Crystal	Space group	experiment	Method	Result
CsHoCdTe3	No. 63	density 5.977 g/cm³ (orthorhombic, X-ray density)	r2SCAN+rVV10	mass density 6.00 g/cm^3; energy relative to competing phases -20 meV per atom
Mg6Ir(221) slab	No. 63	-	DFT-r2SCAN	surface energy per unit area 0.94 J/m^2
YCu2Si2(111) slab	No. 129	-	DFT-r2SCAN	surface energy per unit area 1.38 J/m^2
Fe5B2(11-1) slab	No. 15	-	DFT-r2SCAN	surface energy per unit area 2.51 J/m^2